{"compound": "Sc2MgPd", "space_group": "P4/mmm, no. 123", "method": "r2SCAN meta-GGA", "ε′(633 nm)": -5.5, "imaginary permittivity ε″ at 633 nm": 12}